DFT results

| crystal | symmetry | theory | remark | energy of formation [eV/atom] |
|---|---|---|---|---|
| AgCuSn$_8$ | C222 | AM05 | - | -0.02 |
| TaNbTi2Al12 | Pmmm | DFT-PBEsol | - | -0.39 |
| Ag2GeWSe6 | R3 | DFT (r2SCAN) | doubtful: it includes the strain energy of another functional's geometry | -0.16 |
| TaMoP2Cl2 | P-6m2 | vdW-DF | - | -0.53 |